Simulation summary

- elementary step Mo(CH3)Cl3* + * → MoCl3* + CH3* on Mo(110): harmonic transition-state theory on rev-vdW-DF2 (remark: this method missed its lab check on barriers; further bonds break past the saddle) log10 of the reverse reaction rate per site in s⁻¹ at unit coverages and 300 °C 13.1
- initially bare amorphous HfO2, after replacing 7.5 O per nm² by 2 F each, 1.20 nm² cell: r2SCAN+rVV10 (remark: a rebuilt layer, which a real surface needn't reach; from a provisional projection; one patch of a glass that a learned potential made; the slab may be too thin) ICOHP(F-Hf), mean for added F bonded to 2 Hf -4.24 eV, ⟨ICOBI⟩(F–Hf), added F, CN_Hf = 2 0.43
- the gas-phase dissociation GeH2F → GeHF + H: ωB97M-V//ωB97X-D3(BJ) (remark: not checked against measurements) bond cleavage energy at 0 K 1.77 eV
- hexagonal Ru in P63/mmc, Ti substituting for Ru at an ⟨a⟩-type edge dislocation on the prismatic plane, dislocation with 1/3⟨11-20⟩ Burgers vector on the (1-100) slip plane, line sense along [0001], supercell length 8.5 Å per defect along the line: GGA-PBEsol (remark: the same calculation in r2SCAN missed its lab check in other metals) dislocation binding energy E_b (E_b > 0 means attraction) 1.15 eV